Simulation summary

Task: estimate the HISS result for oxygen interstitial defect in a-Ga-Zn-O, Ga/Zn = 1/5 (at a site where it rests at charge 0 as a peroxide ion, with O bonded to Zn at 2.02 Å, Zn at 2.03 Å, Zn at 2.10 Å, and O bonded to Zn at 1.96 Å, Zn at 2.16 Å) (remark: a learned potential made the glass; not checked against measurements, and a related check on crystals missed; a single hole may be bound too weakly; one site in one model; includes a lasting rearrangement of the glass).
Answer: transition level below conduction band (0/-1) 0.66 eV and transition level above valence band (0/-1) 2.71 eV

Task: estimate the DFT (LDA) result for Be-doped polar orthorhombic HfO₂ (Pca2₁) with Be on 3.12% of cation sites and charge-compensating vacancies on 1.56% of O sites ((001) film at -2% biaxial strain, one quasi-random Hf31BeO63 cell, uniform polarization reversal through the tetragonal structure) (remark: not checked against measurements; the tetragonal structure is distorted).
Answer: switching barrier 55.8 meV per formula unit, energy of the reversed state relative to the start, with the dopants left in place 3.4 meV per formula unit and spontaneous polarization (half the charge switched along c) 57.6 μC/cm²

Q: What does transition-state theory with Eckart tunneling on PW6B95-D3(BJ)//ωB97X-D3(BJ) give for the reaction NiCl₂(g) + Si₂Cl₆(g) → Ni(SiCl₃)Cl(g) + SiCl₄(g) (remark: not checked against measurements; needs a change of spin, so may be far slower)?
A: The log10 of the rate constant in cm³ molecule⁻¹ s⁻¹ (100 °C, triplet path, high-pressure limit) is -22.5, the log10 of the rate constant in cm³ molecule⁻¹ s⁻¹ (200 °C, triplet path, high-pressure limit) is -20.7, the log10 of the rate constant in cm³ molecule⁻¹ s⁻¹ (300 °C, triplet path, high-pressure limit) is -19.5 and the log10 of the rate constant in cm³ molecule⁻¹ s⁻¹ (400 °C, triplet path, high-pressure limit) is -18.6.

Q: What does G0W0@ωB97X-D3(BJ)//ωB97X-D3(BJ) give for gaseous Sn(SH)4 (name: tetrakis(sulfanyl)tin) (remark: not checked against measurements)?
A: The binding energy of occupied level 2 (counted from the highest, with levels of like energy grouped) is 10.4 eV, the binding energy of occupied level 3 (counted from the highest, with levels of like energy grouped) is 11.3 eV, the binding energy of occupied level 4 (counted from the highest, with levels of like energy grouped) is 11.9 eV, the binding energy of occupied level 5 (counted from the highest, with levels of like energy grouped) is 13.7 eV, the binding energy of occupied level 6 (counted from the highest, with levels of like energy grouped) is 14.0 eV and the binding energy of occupied level 7 (counted from the highest, with levels of like energy grouped) is 15.0 eV.

Q: What does harmonic transition-state theory on r²SCAN+rVV10//rev-vdW-DF2 give for the elementary step NiCl* + H* → Ni* + HCl* on Ni₂Al₃(10-11) with Al termination (remark: the same calculation in rev-vdW-DF2 missed its lab check on barriers; the path's real top is probably higher; only an estimate, as no saddle converged)?
A: The log10 of the forward rate constant in s⁻¹ (200 °C, per site at unit coverages) is -14.5, the log10 of the forward rate constant in s⁻¹ (300 °C, per site at unit coverages) is -9.5, the log10 of the forward rate constant in s⁻¹ (400 °C, per site at unit coverages) is -5.9 and the log10 of the backward rate constant in s⁻¹ (300 °C, per site at unit coverages) is 12.6.

Task: estimate the PBEsol on r²SCAN geometries result for interstitially incorporated Ag in amorphous Si₂N₂O (charge +1, Fermi level at mid-gap, mean over cells' lowest sites) (remark: not checked against measurements; a learned potential made the glass; the guest binds to a flaw of the glass in some cells; this method may prefer other sites).
Answer: solution energy (against bulk Ag) 1.71 eV and solution energy (against a free Ag atom) -1.37 eV

Q: What does LC-ωPBE-D3(BJ)/SMD//B3LYP-D4 give for the aqueous oxidation of the Si-H bond of Si(GeH3)3-H (a cluster model of SiGe) by H2O2 with NH3 (3 further explicit waters, etchant at 1 mol/L, its parts already together, multistep oxidation) (remark: this method missed its lab check; the change with temperature is unreliable)?
A: The log10 of the Eyring rate per bond in s⁻¹ (80 °C, 1 mol/L of preassociated etchant) is -10.1.

Task: estimate the ωB97X-D3(BJ) result for the transition state for conversion of WCl₆ and PH₃ into W(PH₂)Cl₅ and HCl by homogeneous vapor-phase protonolysis (singlet path).
Answer: W-Cl distance (breaking bond) 2.72 Å, W-Cl Mayer bond order (breaking bond) 0.50, H-P distance (breaking bond) 1.84 Å, H-P Mayer bond order (breaking bond) 0.30, W-P distance (forming bond) 2.57 Å and W-P Mayer bond order (forming bond) 0.86

Task: estimate the PBEsol on HSE06 geometries result for Y on Zr's site next to Y on Zr's site in HfZrO4 (space group Pc) (polar orthorhombic phase, Hf and Zr in alternate (001) planes, charge -1, spin 1/2, about C1 symmetry, nucleus: Hf with 7 O at 2.05 to 2.21 Å, 2.17 Å from the atom with the most spin) (remark: this charge is never the stable one; the isotropic part lacks core polarization).
Answer: isotropic ¹⁷⁷Hf hyperfine coupling a -14.6 MHz and axial ¹⁷⁷Hf hyperfine coupling b (A∥ = a + 2b) 0.41 MHz

Task: estimate the RPBE ΔSCF on r²SCAN+rVV10 geometries result for a surface W atom (bonded to 10 W, and to Si of the adsorbate; level with the adsorbate-free surface's top heavy atom; one of 2 alike) beside the adsorbed product of the step SiH2* → SiH* + H* (earlier: SiH4 dissociates at its bond to H, then the fragment gives H to the face) on uncovered (110) face of tungsten (coverage 0.88 per nm²) (remark: its lab check passed, but had no case like this; the product may have lower forms).
Answer: core-level W 4f7/2 binding energy (from the Fermi level, calibrated to one measured line) 31.04 eV and core-level W 4f7/2 binding-energy shift (relative to the substrate's own line) -0.35 eV

Q: What does r²SCAN+rVV10 give for the band of the Mo-N stretch of NH bonded to Mo and N (one mode per cell) at the reacting site after the step O-MoCl4* + N2H4 → O-MoCl3(NHNH2)* + HCl (earlier: MoCl5 binds at O-H and loses Cl as HCl) on α-cristobalite SiO₂(101) with a single-silanol density of 4.9 nm⁻² (1.6 nm² cell) (remark: the product may have lower forms)?
A: The mean length of the stretching bonds is 1.973 Å, the Cartesian force constant between the bond's two atoms (along the bond) is 9.3 eV/Å² and the share of the named motion in the band is 59 %.

Q: What does ωB97X-D3(BJ) give for the transition state of the gas-phase protolysis CrO2Cl2 + CH3CH(CH3)OH → CrO2(CH3CH(CH3)O)Cl + HCl (singlet path)?
A: The H-Cl distance (forming bond) is 1.55 Å and the H-Cl Mayer bond order (forming bond) is 0.52.

Q: What does harmonic transition-state theory on rev-vdW-DF2 give for the reaction MoCp2Cl2* + Al(CH3)2* → MoCp2Cl* + Al(CH3)2Cl* on Mo(110) (remark: this method missed its lab check on barriers; an adsorbate's ring lies on the surface, and has nearly left its metal; only an estimate, as no saddle converged)?
A: The log10 of the backward rate constant in s⁻¹ (300 °C, per site at unit coverages) is -21.7.

Task: estimate the DFT-r2SCAN result for the Ti(Si)–Mg(Si) center in 4H-CSi (space group P6₃mc) (4H polytype, charge -1, C1 symmetry).
Answer: mean distance from Mg to 4 C neighbours (for the defect's Mg) 2.089 Å and net spin moment 1 μB

Q: What does DFT-HSE06 give for the Fᵢ–Pt(Si) center in diamond cubic Si (in its lowest form at each charge) (remark: a charge isn't stable at this strain)?
A: The transition level above the valence band top at a hydrostatic volume change of -1.5% (+1/0) is 0.728 eV, the transition level above the valence band top at -2% biaxial strain in the (001) plane in the most favourable orientation (+1/0) is 0.494 eV and the transition level above the valence band top at -1% strain under uniaxial stress along [110] in the most favourable orientation (+1/0) is 0.639 eV.

Task: estimate the r²SCAN on r²SCAN+rVV10 geometries result for a surface N atom (bonded to 3 Al, and to Sn of the adsorbate; 0.1 Å above the adsorbate-free surface's top heavy atom) beside reacted Sn(NMe2)4 (split into C4H12N2Sn (on Al and N), C2H6N (on Al and N) and C2H6N (on Al)) on clean (10-10) surface of AlN (coverage 0.59 per nm²) (remark: other products may be lower).
Answer: Bader charge of N (ground state) -2.22 e and Bader charge of N (with the core hole, counting its charge) -1.70 e

Task: estimate the r²SCAN ΔSCF on r²SCAN+rVV10 geometries result for a surface Co atom (bonded to 9 Co, and to B and Cl of the adsorbate; 0.1 Å above the adsorbate-free surface's top heavy atom; one of 3 alike) beside intact adsorbed BCl3 on uncovered (0001) face of cobalt (coverage 1.19 per nm²) (remark: its lab check passed, but had no case like this; its calibration, in a metal, may not carry over; at best metastable, as a reacted form is lower; about the mean of a spin-split line).
Answer: core-level Co 2p3/2 binding energy (from the Fermi level, calibrated to one measured line) 778.31 eV

Q: What does r²SCAN on HSE06 geometries give for Co on B's site in BN (space group F-43m) (charge -1, spin 3/2, about Td symmetry)?
A: The net spin on all the B atoms is 0.12 electrons, the net spin on all the Co atoms is 2.27 electrons and the net spin on all the N atoms is 0.61 electrons.

Task: estimate the DFT-HSE06 result for Se on O's site in monoclinic ZrO2 (space group P21/c) (charge +3, spin 1/2, on the O site with 3 Zr at a mean 2.09 Å, about C1 symmetry, nucleus: Zr with 6 O at 2.03 to 2.33 Å and 1 Se at 2.98 Å, 2.98 Å from the atom with the most spin) (remark: this charge is never the stable one).
Answer: quadrupole coupling eQVzz/h of ⁹¹Zr -55.6 MHz, field-gradient asymmetry η 0.79, net spin on the atom (in its Voronoi cell) 0.045 electrons, net s spin on the atom (in its PAW sphere) 0.003 electrons, net p spin on the atom (in its PAW sphere) 0.003 electrons and net d spin on the atom (in its PAW sphere) 0.013 electrons

Task: estimate the optB88-vdW on rev-vdW-DF2 geometries result for an ordered monolayer of the phosphonic acid C10H6F17O3P (R-PO(OH)2 → RPO3* + H2, R = 1H,1H,2H,2H-perfluorodecyl) on clean Al(111) single-crystal surface (2.42 molecules per nm², 1 per cell) (remark: this kind of calculation missed its lab check; such changes were mostly too negative; noisy by about 0.05 eV; a thicker slab binds a little more weakly).
Answer: change in work function on coating 0.53 eV

Q: What does r²SCAN on r²SCAN+rVV10 geometries give for a surface O atom (bonded to 2 H and 2 La; donating an H bond to O; 0.2 Å above the adsorbate-free surface's top heavy atom) beside reacted B2H6 (rearranged) on hydroxylated h-La₂O₃(0001) with 10.0 OH nm⁻² (coverage 0.83 per nm²) (remark: one of several forms of this termination; the surface is metastable, as it has a lower form; other products may be lower)?
A: The Bader charge of O (ground state) is -1.37 e.

Task: estimate the LAK on r²SCAN geometries result for a Ga atom (bonded to 5 O; 2.64 Å from the defect) at an O vacancy holding two H (charge +2; as one H on metal and a hydroxyl; the missing O was bonded to 2 In and 2 Ga; nearest metals Ga at 1.9 Å, Ga at 2.4 Å, In at 2.5 Å, In at 3.0 Å and In at 3.4 Å) in amorphous In-Ga-Zn oxide (In:Ga:Zn = 2:3:1) (remark: such values missed their lab check; a learned potential made the glass).
Answer: quadrupole coupling C_Q of ⁷¹Ga 17.4 MHz

Q: What does DFT-HSE06 give for K on Al's site in GaAl3P4 (space group P-43m) (an ordered alloy)?
A: The zero phonon line (electron capture at charge 0) is 1.25 eV, the relaxation energy (electron capture at charge 0) is 0.20 eV, the mean phonon energy (electron capture at charge 0) is 28 meV, the classical barrier to nonradiative capture (electron capture at charge 0) is 1.36 eV, the emission peak if radiative (electron capture at charge 0) is 1.05 eV and the emission width at 300 K (electron capture at charge 0) is 0.25 eV.

Task: estimate the harmonic transition-state theory on r²SCAN+rVV10//rev-vdW-DF2 result for SiH₃Cl* → SiH₃* + Cl* on Si-terminated C54-TiSi₂(111) with 5.9 I/nm² preadsorbed (1.36 nm² cell) (remark: the same calculation in rev-vdW-DF2 missed its lab check on clean surfaces' barriers; the layer has a lower arrangement that the search missed; the surface itself rearranges; the path may rise further; only an estimate, as no saddle converged).
Answer: log10 of the forward rate constant in s⁻¹ (200 °C) 5.1, log10 of the forward rate constant in s⁻¹ (300 °C) 6.1, log10 of the forward rate constant in s⁻¹ (400 °C) 6.8 and log10 of the reaction probability per collision from the gas (300 °C, if the layer doesn't block it) -6.8

Task: estimate the B3LYP-D4/C-PCM with no outer waters result for [ReO₃(C₆H₅O₂)(H₂O)] in aqueous solution (distorted octahedral, singlet, ligand bound by 1 phenolic O and 1 phenolic OH, protonated at coordinated phenolic O; ligand, in any protonation state: catecholate).
Answer: highest harmonic wavenumber 3813 cm-1

Task: estimate the ωB97M-V//ωB97X-D3(BJ) result for the gas-phase dissociation CoH(cod) → CoH + cod (cod: 1,5-cyclooctadiene) (remark: not checked against measurements; a ground state's spin is unsure).
Answer: bond dissociation energy at 0 K 1.48 eV

Q: What does r²SCAN ΔSCF on r²SCAN+rVV10 geometries give for a C atom (in C10H8Mg; bonded to 2 C and Mg, and to 3 Ta of the surface; one of 2 alike) of reacted MgCp2 (split into C10H8Mg (on Ta) and 2 × H (on Ta)) on bare Ta(110) (coverage 0.81 per nm²) (remark: not checked against measurements; other products may be lower)?
A: The core-level C 1s binding-energy shift (relative to C bonded to H, 2 C and Mg in gaseous MgCp2, after adding the adsorbate-free surface's work function) is -1.44 eV, the initial-state part of the C 1s shift (relative to C bonded to H, 2 C and Mg in gaseous MgCp2, after adding the adsorbate-free surface's work function) is 1.56 eV and the final-state (screening) part of the C 1s shift (relative to C bonded to H, 2 C and Mg in gaseous MgCp2, after adding the adsorbate-free surface's work function) is -3.00 eV.

Task: estimate the detailed balance with unit sticking on rev-vdW-DF2 result for Al(Me-amd)Cl2 adsorbed on Al/Rh-terminated RhAl(110) (Me-amd: N,N'-dimethylacetamidinate) (remark: this method missed its lab check on binding energies).
Answer: log10 of the desorption rate constant in s⁻¹ (200 °C) 1.6

Q: What does DFT-HSE06 give for an N dangling bond (backed by two Si) near the interface of Si₄O₅N₂ on Si(001) (3.7 Å into the amorphous Si4O5N2 from interface 2, total charge +1, reaction: N-H → bare N + H on a nearby anion) (remark: one path at one site in one model; the products have a lower arrangement; a carrier stays in the bands, so the reacting atoms have another charge; not checked against measurements)?
A: The reverse barrier is 0.35 eV and the reaction energy (final less initial state) is 2.60 eV.

Task: estimate the RPBE result for diffusion of the Si self-interstitial along the (112)[1-10] symmetric tilt grain boundary in C11b WSi2 (remark: not checked against measurements).
Answer: segregation energy from the same defect in bulk WSi2 (negative if bound) -4.18 eV

Q: What does HSE06 on r²SCAN geometries give for an O atom (bonded to 2 In and 2 Zn; 3.30 Å from the defect) at interstitial H (charge -1; as a hydroxyl; nearest metals Zn at 2.3 Å, In at 2.6 Å, Ga at 2.8 Å, In at 2.9 Å and Zn at 3.0 Å) in amorphous phase of In-Ga-Zn-O with 5:1:3 cation stoichiometry (remark: such values missed their lab check; a learned potential made the glass; it may ionize in a larger cell; metals trap two of the electrons, and in HSE06 such forms are almost never as stable as charge +1)?
A: The quadrupole coupling C_Q of ¹⁷O is -2.36 MHz.

Q: What does PBEsol on rescaled r²SCAN geometries give for one oxygen atom introduced into the amorphous Ti₄₂C₁₇N₄₁ structure (in one cell, at the most stable site, with nearby atoms Ti 1.98, Ti 2.10, Ti 2.13, Ti 2.14 Å away, without zero-point energy) (remark: not checked against measurements; a most stable site has a host atom moved to another place, and a lower one may have been missed; a learned potential made the glass)?
A: The solution energy at the most stable site (per atom, from triplet O2 gas) is -4.42 eV.